Simulation summary

Formula, Symmetry, Case, Theory, Remark, Surface energy [J/m2]
YMg2In3, Pmmm, (013) surface, DFT (PBEsol), -, 0.8
double perovskite Gd2O6TiZn(111) slab, -, -, DFT (r2SCAN), -, 1.2
Ca3Ga2GeO12Sn2(110) slab, "I41/acd, tetragonal", -, DFT (r2SCAN), -, 2.0
AuIrTi6(321) slab, "Pm-3, cubic", -, DFT (r2SCAN), -, 2.2
Ge5Pd3Pr2(101) slab, "Ibam, orthorhombic", -, DFT (r2SCAN), -, 0.9
dicalcium manganate(110) slab, "I4/mmm, tetragonal", -, DFT (r2SCAN), -, 1.2
ordered Sr0.25Ca0.75O(01-18) slab, "R-3m, rhombohedral", -, DFT (r2SCAN), -, 0.7
ordered Hg0.5Cd0.5O(100) slab, "C2/m, monoclinic", -, r2SCAN+rVV10, -, 0.8
Ag2GaInSe4(121) slab, "I-4, tetragonal", -, DFT (r2SCAN), -, 0.5
Ag3MgY4(001) slab, "Pmmm, orthorhombic", -, DFT (r2SCAN), -, 1.1
NbTi2Zn(110) slab, "Fm-3m, cubic", -, r2SCAN+rVV10, -, 2.2
RbAu3Cd5, Cmcm, (023) surface, DFT (r2SCAN), -, 0.6
Pd9Sb2Zn(001) slab, "P4/mmm, tetragonal", -, DFT (r2SCAN), -, 1.4
O9ScV3(100) slab, "P21/m, monoclinic", -, DFT (r2SCAN), -, 0.4
Cu3Se2TaTe2(110) slab, "Cmm2, orthorhombic", -, DFT (r2SCAN), may be polar, 0.6
Li6Sr5(010) slab, "Cmmm, orthorhombic", -, DFT (PBEsol), -, 0.4
cubic BAs, F-43m, (311) surface, r2SCAN+rVV10, may be polar, 1.9
AlCdCuTe3(101) slab, "Cc, monoclinic", -, DFT (r2SCAN), -, 0.4
BeFe2(112) slab, "I4/mcm, tetragonal", -, DFT (r2SCAN), -, 2.7
K3TbF6, P21/c, (10-1) surface, DFT (r2SCAN), -, 0.4
CsCl-type GaRh(211) slab, -, -, DFT (r2SCAN), -, 1.5
ordered GeTe0.25Se0.75(10-11) slab, "R3m, rhombohedral", -, r2SCAN+rVV10, -, 0.4
ordered Mg0.5Zn0.5Te(100) slab, "P-4m2, tetragonal", -, DFT (r2SCAN), -, 0.3
AsBO3Sr3(10-13) slab, "P63/mmc, hexagonal", -, r2SCAN+rVV10, may be polar, 1.0
Mg3HfIr4, P4/mmm, (113) surface, DFT (r2SCAN), -, 2.2
Ge3P4, P-43m, (100) surface, DFT (r2SCAN), -, 0.6
Ge2SiAs3, C2/m, (20-1) surface, r2SCAN+rVV10, -, 0.2
Ga2SiTe(102) slab, "I-42d, tetragonal", -, r2SCAN+rVV10, -, 0.8
Cd3Ho2Ni2(061) slab, "Cmmm, orthorhombic", spin polarization neglected, DFT (r2SCAN), -, 1.1
AlNOZn(120) slab, "Pmc21, orthorhombic", -, r2SCAN+rVV10, -, 2.1
Pt7In, Fm-3m, (111) surface, DFT (r2SCAN), -, 1.5
CaNiSn3(001) slab, "I4mm, tetragonal", spin polarization neglected, DFT (r2SCAN), -, 0.7